Computed values

Compound  Symmetry  Functional  Site-projected magnetic moment of Cu [μ_B]  Site-projected magnetic moment of O [μ_B]
C9H10CuN6O  P-1, no. 2  r2SCAN+rVV10  0.61  0.07